First-principles data

crystal; space group; method; V/N [Å³ per atom]
Y3Rh2Ge; Cmcm, orthorhombic; r2SCAN; 21.8